{"formula": "[Cr(NH₃)₃(H₂O)₃]³⁺ complex in water", "case": "octahedral, quartet", "xc": "B3LYP-D4/C-PCM with no outer waters", "Cr–NH3 bond length [Å]": 2.051, "Cr–OH2 bond length [Å]": 2.042}